Calculated properties

r²SCAN gives an In atom (bonded to 7 O at 2.11 to 2.63 Å) in InGaZnO4 (amorphous, low density, 5.24 g/cm³) (defect-free, melt-quenched sample 2) (remark: such values missed their lab check, which had only other elements; a learned potential made the glass) an indium-115 quadrupolar coupling C_Q of 181 MHz and a quadrupole asymmetry parameter η of 0.86.

LAK on r2SCAN geometries predicts that an In atom (bonded to 6 O; to 5 O without the defect; 2.79 Å from the defect) at interstitial H (charge -1; as a hydroxyl; nearest metals In at 2.5 Å, In at 2.5 Å, In at 2.6 Å, In at 2.8 Å and In at 2.8 Å) in amorphous form of In2O3 (remark: such values missed their lab check, which had only other elements; a learned potential made the glass; it may ionize in a larger cell; metals trap two of the electrons, and in HSE06 such forms are almost never as stable as charge +1; includes a lasting rearrangement of the glass) has an indium-115 quadrupolar coupling C_Q of 341 MHz.

r²SCAN predicts that an In atom (bonded to 5 O and 1 H; to 6 O without the defect; 1.85 Å from the defect) at an O vacancy holding two H (charge 0; as two H on metals; the missing O was bonded to 1 In and 2 Ga; nearest metals Ga at 1.8 Å, In at 2.1 Å, Ga at 2.5 Å, Zn at 3.3 Å and Ga at 3.4 Å) in amorphous mixed oxide of indium, gallium and zinc in the atomic proportions 2:3:1 (remark: such values missed their lab check, which had only other elements; a learned potential made the glass) has an indium-115 quadrupolar coupling C_Q of 195 MHz and a quadrupole asymmetry parameter η of 0.38.

r²SCAN predicts that an In atom (bonded to 6 O at 2.08 to 2.53 Å) in amorphous In-Ga oxide (In:Ga = 3:1) (defect-free, quenched sample 1) (remark: such values missed their lab check, which had only other elements; a learned potential made the glass) has an indium-115 quadrupolar coupling C_Q of 271 MHz and a quadrupole asymmetry parameter η of 0.41.

r²SCAN predicts that an In atom (bonded to 6 O at 2.07 to 2.27 Å) in amorphous ternary oxide containing indium and zinc in a mole ratio of 2 to 1 (defect-free, melt-quenched sample 1) (remark: such values missed their lab check, which had only other elements; a learned potential made the glass) has an indium-115 quadrupolar coupling C_Q of -121 MHz and a quadrupole asymmetry parameter η of 0.86.

r²SCAN predicts that an In atom (bonded to 5 O; 3.62 Å from the defect) at an O vacancy (charge 0; the missing O was bonded to 2 In, 1 Ga and 1 Zn; nearest metals Ga at 1.3 Å, In at 2.0 Å, In at 2.4 Å, Zn at 2.5 Å and In at 3.5 Å) in amorphous In-Ga-Zn oxide (In:Ga:Zn = 4:1:1) (remark: such values missed their lab check, which had only other elements; a learned potential made the glass) has an indium-115 quadrupolar coupling C_Q of 208 MHz and a quadrupole asymmetry parameter η of 0.64.

r²SCAN predicts that an In atom (bonded to 5 O; to 6 O without the defect; 2.29 Å from the defect) at an O vacancy (charge +2; the missing O was bonded to 3 In and 1 Zn; nearest metals In at 2.1 Å, Zn at 2.1 Å, In at 2.3 Å, In at 2.7 Å and In at 3.3 Å) in amorphous mixed oxide of indium, gallium and zinc in the atomic proportions 2:1:2 (remark: such values missed their lab check, which had only other elements; a learned potential made the glass; the sign means little, as η is near 1) has an indium-115 quadrupolar coupling C_Q of 123 MHz and a quadrupole asymmetry parameter η of 1.